tetragonal ZrO<sub>2</sub>:La,V (P42/nmc, 6.25% La and 6.25% V relative to all cations), stress-free, one quasi-random Zr28La2V2O64 cell | r2SCAN+rVV10 (remark: this method missed its lab check) | total energy difference with respect to the monoclinic polymorph: -31.7 meV per formula unit